Compound & Case & Method & Remark & Result \\
\hline
4H-SiC(0001), with one H on each top Si atom, after adsorbing 24.4 O per nm² & reaction H2O(g) → O(surface) + H2(g), 0.98 nm² cell & rev-vdW-DF2//r²SCAN+rVV10 & r2SCAN+rVV10 missed its lab check on metals; a rebuilt layer, which a real surface needn't reach; on the hexagonally stacked one of this polytype's two terraces & mean energy change of the reaction on going from zero to this coverage -1.15 eV \\
AlN & Y–vacancy complex (Y_Al–Vac_Al), in its lowest form at each charge & HSE & not checked against measurements & E_f(strained) − E_f(unstrained) for q = -3 at E_F = E_VBM, hydrostatic ΔV/V_0 = -1.5% 333 meV; E_f(strained) − E_f(unstrained) for q = -3 at E_F = E_VBM, hydrostatic ΔV/V_0 = +1.5% -344 meV; E_form(ε_biax = -2%) − E_form(ε_biax = 0), (001) plane, q = -3, E_F = E_V 1663 meV; E_form(ε_biax = +2%) − E_form(ε_biax = 0), (001) plane, q = -3, E_F = E_V -1772 meV; change in defect formation energy at -1% strain under uniaxial stress along [100] for charge state -3, most favorable orientation, Fermi level at the VBM 301 meV; change in defect formation energy at +1% strain under uniaxial stress along [100] for charge state -3, most favorable orientation, Fermi level at the VBM -340 meV \\
gas-phase reaction W(CO)5(OH2) → W(CO)4(OH2) + CO & - & a collision-limit estimate on ωB97M(2)//PBE0-D3(BJ) & not checked against measurements & log10(k∞,max/s⁻¹) at 200 °C -0.3; log10(k∞,max/s⁻¹) at 300 °C 2.8; log10(k∞,max/s⁻¹) at 400 °C 5.0 \\
gas-phase dissociative electron attachment e⁻ + VO(OiPr) → V(OiPr)⁻ + O & - & B2GP-PLYP-D3(BJ)//ωB97X-D3(BJ) & not checked against measurements & thermodynamic threshold (T = 0 K) 5.97 eV \\
amorphous SiO2 with 4.1 OH per nm² & etch step (*O)Si(OH)3 + HF(g) → *OH + SiF(OH)3(g) (HF breaking the last Si-O back bond; once the site has reacted with 2 H2O), at the Si that starts bonded to O at 1.61, O at 1.61, O at 1.63 and O at 1.65 Å, whose 1.63 Å bond breaks, 1.45 nm² cell & r²SCAN+rVV10 & this method missed its lab check on barriers; one patch of a glass that a learned potential made; one site of one small amorphous model; the surface is metastable, as it has a lower form & barrier height ΔE‡ above the adsorbed pre-reaction complex 1.41 eV; TS energy relative to isolated reactants 0.70 eV; reverse barrier from the adsorbed products 1.54 eV \\
c-BN & Cl dopant on a N site (Cl_N), charge +1, 1 unpaired electron, no free-carrier scattering, 1e20 defects/cm³, 300 K, relaxation-time approximation & PBEsol (partly with r²SCAN force constants) + T-matrix and Boltzmann transport & the same calculation in r2SCAN missed its lab check on dopants that give free carriers; the defect's scattering is probably a little low; leaves out scattering by the defect's spin or reorientation; rough, as a distortion around the defect is nearly unstable; rough, as it relaxed to another structure than r2SCAN's; that move may be an artifact of one k-point & 50% accumulation frequency of the lattice thermal conductivity 8.8 THz; phonon mean free path at 50% cumulative thermal conductivity 130 nm \\
bare Cu(100) substrate & ordered monolayer of the phosphonic acid C18H39O3P (R-PO(OH)2 → RPO3* + H2, R = octadecyl), 4.51 molecules per nm², 2 per cell & optB88-vdW on rev-vdW-DF2 geometries & not checked against measurements; noisy by about 0.05 eV & bare-surface work function Φ_0 4.83 eV \\
second intermediate in the aqueous cleavage of the Si-O bond of SiF2-O in the ring SiF2O(SiH2O)4 (a cluster model of SiO2) by F⁻ & 3 further explicit waters, etchant at 1 mol/L, associative path; at this point: adduct & ωB97M-V/SMD//B3LYP-D4 & - & Si(central)–O(leaving) Wiberg index 0.54; intrinsic atomic orbital (IAO) charge on the Si center 1.93 e; intrinsic atomic orbital (IAO) charge of the departing oxygen -1.00 e \\